ωB97X-D3(BJ) run on formation of Nb(CH3O)4(HCHO) and OH from Nb(CH3O)5 and a free O atom via gas-phase abstraction finished: first product's Hirshfeld charge on niobium = 1.00 e, newly formed O–H bond distance in product 2 = 0.98 Å, BO_Mayer(O–H) of the new bond in product 2 = 0.99, charge on the oxygen centre in the second product by Hirshfeld partitioning = -0.17 e